Computed values

DFT-r2SCAN gives Engel's salt (KMgH9C2O10) an energy of formation of -1.45 eV/atom.
DFT-r2SCAN gives Na2UTe2O10 (C2/m) an energy of formation of -1.87 eV/atom.
DFT-r2SCAN predicts that Li2CeP2 (P-3m1) has an energy of formation of -1.15 eV/atom.
Experiment gives K2Si4O9 (β) a formation enthalpy of -4330.4 kJ/mol (298 K). DFT-r2SCAN gives Si-wadeite (K2Si4O9) an energy of formation of -2.86 eV/atom.
r2SCAN+rVV10 predicts that FeZr6Cl15 (Im-3m) has an energy of formation of -2.01 eV/atom.
r2SCAN+U predicts that TlMnF4 (C2/c) has an energy of formation of -2.57 eV/atom.
DFT-r2SCAN gives CoGeS (P2_1/c) an energy of formation of -0.36 eV/atom.
r2SCAN+rVV10 predicts that Ba5P9 (Fdd2) has an energy of formation of -1.06 eV/atom.
r2SCAN+U gives NaFe(SeO4)2 (C2/m) an energy of formation of -1.20 eV/atom.
DFT-r2SCAN predicts that Sr2PtInO6 (P21/c) has an energy of formation of -1.96 eV/atom.
In the lab, In2Te3 (F-43m) shows a formation enthalpy of -47 kcal/mol, or -0.408 eV/atom (298 K). r2SCAN+rVV10 gives In2Te3 (Cc) an energy of formation of -0.41 eV/atom.
DFT-r2SCAN gives ZnGaAlSe4 (I-4) an energy of formation of -0.88 eV/atom.
DFT-r2SCAN predicts that CuRhF6 (R-3) has an energy of formation of -1.78 eV/atom.
DFT-r2SCAN gives MnTh2N3 (Immm) an energy of formation of -1.56 eV/atom.
r2SCAN+U predicts that MnPd3O6 (Cmmm) has an energy of formation of -0.97 eV/atom.
DFT-r2SCAN predicts that CaAg2GaF8 (P2/m) has an energy of formation of -2.52 eV/atom.
r2SCAN+rVV10 gives Rb3Sc2Cl9 (R-3c) an energy of formation of -2.50 eV/atom.
r2SCAN+rVV10 predicts that Eu2PBr (R-3m) has an energy of formation of -1.83 eV/atom.
DFT-r2SCAN gives beta-Ba3Y(BO3)3 an energy of formation of -3.16 eV/atom.
r2SCAN+U gives KBaFeO3 (Cmce) an energy of formation of -2.19 eV/atom.
DFT-r2SCAN predicts that LiCu2P2 (I4/mmm) has an energy of formation of -0.39 eV/atom.
DFT-r2SCAN predicts that CaInF5 (C2/c) has an energy of formation of -3.39 eV/atom.
r2SCAN+U+rVV10 gives In2Cr2F7 (Cmmm) an energy of formation of -2.36 eV/atom.
DFT-r2SCAN predicts that Li2SnS3 (C2/c) has an energy of formation of -1.04 eV/atom.